Simulation summary

With r²SCAN ΔSCF, we obtain for Y_Sn in alpha-SnO (charge +1, atom: O with 1 Y at 2.21 Å and 3 Sn at 2.21 to 2.26 Å, 2.2 Å from the defect) (remark: such values missed their lab check) an O 1s binding energy shift with respect to the pristine bulk of 0.21 eV, an O 1s initial-state CLS vs. defect-free bulk of 0.06 eV and a final-state term of the O 1s CLS (referenced to the defect-free bulk) of 0.15 eV. With HSE06 ΔSCF on r²SCAN geometries, we obtain for a nearest-neighbor V_Y–Al_Y pair in cubic Y2O3 (charge -3, on the Y site with 6 O at 2.28 Å and the Y site with 6 O at 2.25 to 2.33 Å, atom: O with 1 Al at 1.77 Å and 2 Y at 2.18 to 2.37 Å, 1.8 Å from the defect) (remark: such values missed their lab check) an O 1s binding energy shift with respect to the pristine bulk of -0.98 eV. Calculations on an O atom (in CO2; bonded to C, and to Hf of the surface) of reacted CO2 (turned into CH2NO2 (with NH2 from the slab, on Hf)) on aminated monoclinic HfO2(001) with 3.8 × 10¹⁴ cm⁻² bridging NH2 and 3.8 × 10¹⁴ cm⁻² bridging OH (at a coverage of 0.95/nm²) with r²SCAN ΔSCF on r²SCAN+rVV10 geometries (remark: not checked against measurements; the surface is metastable, as it has a lower form; other products may be lower) yield an O 1s binding energy shift relative to O bonded to C in gas-phase CO2 of -5.00 eV, an initial-state contribution to the O 1s core-level shift relative to O bonded to C in gas-phase CO2 of -2.51 eV and a final-state relaxation contribution to the O 1s chemical shift from oxygen bonded to carbon in the free CO2 molecule of -2.49 eV. Calculations on an O atom (of a hydroxyl; neighbours Ga at 1.95 Å (which has 5 O), Zn at 2.07 Å (5 O); H at 0.976 Å; 0.98 Å from the defect) at an O vacancy holding two H (charge +2; as one H on metal and a hydroxyl; the missing O was bonded to 2 Ga and 1 Zn; nearest metals Ga at 1.5 Å, Zn at 2.4 Å, Ga at 2.5 Å, Zn at 3.1 Å and Zn at 3.3 Å) in a-Ga-Zn-O (cation ratio Ga:Zn = 1:1) with r²SCAN ΔSCF (remark: a learned potential made the glass; without the cell's charged background, about 0.2 eV higher per unit of positive charge) yield an EB(O 1s) − ⟨EB(O 1s, defect-free film)⟩ of 1.24 eV. With HSE06 ΔSCF, we obtain for an O atom (bonded to 3 Zr at 1.97 to 2.60 Å; 1.5 Å from the defect's centre; 2.1 Å into the amorphous ZrO2 from the interface) at an O vacancy (charge 0; 2.8 Å into the amorphous ZrO2 from the interface) in a stack of amorphous ZrO2 film on amorphous SiO2 (remark: atoms' shifts narrowly missed their lab check; one small model of the interface; includes a wider rearrangement of the stack; atoms move off their sites) an O 1s core-level shift (CLS) referenced to the same atom in the defect-free cell of -0.59 eV. Calculations on an O atom (in C9H17N2O3Zr; bonded to 2 O) of the adsorbed product of the step O-Zr(C5H5)(NMe2)2* + O3 → O-Zr(NMe2)2(C5H5O3)* (earlier: ZrCp(NMe2)3 binds at O-H and loses NMe2 as HNMe2) on α-cristobalite SiO2(101) with 4.9 single silanols per nm² (coverage 0.61 per nm²) with r²SCAN ΔSCF on r²SCAN+rVV10 geometries (remark: not checked against measurements; the product may have lower forms; less sure, as electrons probably drifted into a level that the hole pulls down) yield an O 1s chemical shift relative to O with 2 O neighbors in gas-phase O3 of -7.20 eV and a final-state effect on the O 1s binding-energy shift with respect to O bonded to 2 O in gaseous O3 of -2.99 eV. Calculations on an O atom (in CO; bonded to C) of the adsorbed product of the step CoCp(CO)2 → Co(C5H5)(CO)* + CO* on adsorbate-free Cu (110) facet (at a coverage of 0.93/nm²) with PBEsol ΔSCF on r²SCAN+rVV10 geometries (remark: not checked against measurements; the product may have lower forms) yield an EB(O 1s) plus adsorbate-free surface work function, minus EB of O bonded to C in gaseous CoCp(CO)2 of -1.62 eV. With LAK ΔSCF on r²SCAN geometries, we obtain for an O atom (of a hydroxyl; neighbours Ga at 1.85 Å (which has 4 O), Zn at 1.97 Å (4 O); H at 0.996 Å; 1.0 Å from the defect) at interstitial H (charge -1; as a hydroxyl; nearest metals Ga at 2.3 Å, Zn at 2.5 Å, Ga at 2.5 Å, Ga at 2.8 Å and Zn at 3.0 Å) in a-InGaZnO (In:Ga:Zn = 1:1:2) (remark: a learned potential made the glass; metals trap two of the electrons, and in HSE06 such forms are almost never as stable as charge +1; includes a lasting rearrangement of the glass; without the cell's charged background, about 0.2 eV higher per unit of positive charge) an EB(O 1s) − ⟨EB(O 1s, defect-free film)⟩ of 1.25 eV. Calculations on As on Ge's site next to Si on Ge's site in rutile GeO2 in P42/mnm (charge -1, atom: O with 1 Si at 1.74 Å, 1 Ge at 1.88 Å and 1 As at 2.05 Å, 1.7 Å from the defect) with HSE06 ΔSCF on r²SCAN geometries (remark: such values missed their lab check) yield an O 1s binding energy shift with respect to the pristine bulk of -1.13 eV. Calculations on an O atom (bonded to 3 Al at 1.76 to 1.83 Å; 2.5 Å from the defect's centre; 3.3 Å into the amorphous Al2O3 from the electrode's outer plane) at an O vacancy (3.7 Å into the amorphous Al2O3 from the electrode's outer plane) in a stack of a-Al2O3 between two Mo(110) contacts (6.2 extra O/nm²) with PBEsol ΔSCF on r²SCAN geometries (remark: atoms' shifts narrowly missed their lab check; one small model of the interface; the stack has a lower, rebuilt form) yield an O 1s core-level shift (CLS) referenced to the same atom in the defect-free cell of -0.14 eV, a ΔEB^initial(O 1s) vs. the same atom without the defect of 0.14 eV and a ΔEB^final(O 1s), screening term only, vs. the same atom without the defect of -0.28 eV. With RPBE ΔSCF on r²SCAN+rVV10 geometries, we obtain for an O atom (bonded to H and C) of intact adsorbed tBuCOOH on adsorbate-free Co (0001) facet (at a coverage of 1.19/nm²) (remark: not checked against measurements) a core-level O 1s binding-energy shift (relative to O bonded to H and C in gaseous tBuCOOH, after adding the adsorbate-free surface's work function) of -1.41 eV. With r²SCAN ΔSCF on r²SCAN+rVV10 geometries, we obtain for an O atom (bonded to Si of the surface; accepting 2 H bonds from N) of reacted O2 (split into O (on Si) and H2NO (with NH2 from the slab, with no bond to the surface)) on (10-10)-oriented β-Si3N4 with surface concentrations of 4.5 × 10¹⁴ NH2/cm² and 4.5 × 10¹⁴ NH/cm² (at a coverage of 0.76/nm²) (remark: not checked against measurements; other products may be lower; less sure, as electrons probably drifted into a level that the hole pulls down) a ΔEB(O 1s) relative to O bound to 2 H in H2O(g) of -6.30 eV and a final-state component ΔE_final of the O 1s shift from O bonded to 2 H in H2O gas of -4.67 eV.